Computed values

C17H15ClCuN2O2 (space group P-1) / r2SCAN+rVV10 shifted to the HSE06 gap / threshold energy for direct absorption of 1 per micrometer 3.16 eV / calculated energy difference ΔE (absorption onset minus band gap) 0.33 eV / threshold energy for direct absorption of 10 per micrometer 4.17 eV / optical absorption coefficient for vertical transitions at a wavelength of 589 nm 0.00 per μm / theoretical maximum power conversion efficiency of a 0.5 μm thick solar cell from direct absorption 2.4 %
SrPdAu2Ge (space group Imm2) / r²SCAN (remark: metallic, and in good metals electrons carry most of the heat) / κ_el at room temperature from the Wiedemann–Franz relation 23 W/(m K) / B/G 4.21 / longitudinal acoustic velocity 3.30 km/s / transverse acoustic velocity 1.40 km/s / Debye-averaged speed of sound 1.58 km/s / θ_D 171 K / κ_min 0.45 W/(m K)
BaPtS6 (space group P-1) / r2SCAN+rVV10 / modulus of elasticity in shear 10.2 GPa / elastic modulus (E) 26.8 GPa / Poisson's ratio ν 0.31 / ρ_calc 3.74 g/cm³ / modulus of hydrostatic compression 21.0 GPa / universal anisotropic index 9.0
NiZnSn (space group F-43m) / r²SCAN / 3d orbital population per Ni atom (occupied states) 9.0 / centroid of the occupied Ni 3d PDOS (E_F = 0) -1.93 eV / 3d orbital population per Zn atom (occupied states) 10 / centroid of the occupied Zn 3d PDOS (E_F = 0) -7.33 eV / 5s orbital population per Sn atom (occupied states) 1.6 / centroid of the occupied Sn 5s PDOS (E_F = 0) -7.66 eV